Calculated properties

Crystal & Theory & Remark & Reaction energy (electronic) [eV] & Reaction free energy at 200 °C with each gas at 1 bar [eV] & Reaction free energy at 300 °C with each gas at 1 bar [eV] & Reaction free energy at 400 °C with each gas at 1 bar [eV] \\
\hline
reaction Ti(CH3)Cl3(g) + 2 SiCl4(g) + 6 H2(g) → TiSi2(s) + CH4(g) + 11 HCl(g) & optB88-vdW//rev-vdW-DF2 & this method missed its lab check, putting depositions too far uphill & 8.00 & 5.97 & 5.52 & 5.09 \\
reaction 1/3 Ru3(CO)12(g) → Ru(s) + 4 CO(g) & rev-vdW-DF2 & this method missed its lab check, putting depositions too far uphill & 3.20 & 0.40 & -0.13 & -0.66 \\